compound; symmetry; system; theory; remark; result
trigonal Ga3InSe4; P3m1; neutral Se vacancy defect (Vac_Se) (site 4 of 4), 32-atom cell; DFT (LDA); -; "calculated largest energy gap near the Fermi level 0.350 eV; calculated electronic gap between occupied and empty levels 0.243 eV"
monoclinic SiGe5N8; Pm; neutral N vacancy defect (Vac_N) (site 7 of 8), 28-atom cell; DFT-PBE; doubtful; "net spin magnetisation per cell 0.498 Bohr magnetons; largest local spin magnetic moment μ_spin 0.190 Bohr magnetons"